Calculated properties

| Formula | Space group | Case | Theory | Remark | Result |
|---|---|---|---|---|---|
| Pb5Sn2Se2Te5 | Cm | Ga substituting for Pb (site 5 of 5), 1 in 15 | DFT-HSE06 | - | calculated max. energy gap near EF 0.452 eV; calculated ε(lowest unoccupied) − ε(highest occupied) 0.000 eV |
| ScCd3InO6 | R3m | - | HISS | - | calculated max. energy gap near EF 2.575 eV; calculated ε(lowest unoccupied) − ε(highest occupied) 2.575 eV |
| SbAt₃ | R3̄ | germanium on the antimony site, 12.5% Ge | DFT (LDA) | - | calculated max. energy gap near EF 1.420 eV; calculated ε(lowest unoccupied) − ε(highest occupied) 0.000 eV |
| Hg₂Cd₅S₆Se | Imm2 | neutral antisite cadmium on the mercury sublattice (next to 4 S), 28-atom cell | DFT-HSE06 | - | calculated max. energy gap near EF 1.335 eV; calculated ε(lowest unoccupied) − ε(highest occupied) 1.335 eV |
| CdSiN2 | Pna21 | P substituting for N (site 2 of 2), 1 in 16 | optB86b-vdW | - | calculated max. energy gap near EF 1.094 eV; calculated ε(lowest unoccupied) − ε(highest occupied) 1.094 eV |
| ordered In₀.₅Ga₀.₅S₀.₅Se₀.₅ | Pmn2₁ | - | HSE03 | - | calculated max. energy gap near EF 1.709 eV; calculated ε(lowest unoccupied) − ε(highest occupied) 1.709 eV |
| CuPdMgO₄ | Imma | zinc on the copper site, 1 in 4 | DFT-HSE06 | doubtful | calculated max. energy gap near EF 1.794 eV; calculated ε(lowest unoccupied) − ε(highest occupied) 1.794 eV; total spin moment ms of the cell 1 μB; largest local magnetic moment (spin contribution) 0.743 μB |
| USrSe₂O₈ | P1̄ | neutral vacancy on the oxygen sublattice (site 2 of 8), 24-atom cell | DFT-HSE06 | - | calculated max. energy gap near EF 2.257 eV; calculated ε(lowest unoccupied) − ε(highest occupied) 0.728 eV; total spin moment ms of the cell 2 μB; largest local magnetic moment (spin contribution) 1.940 μB |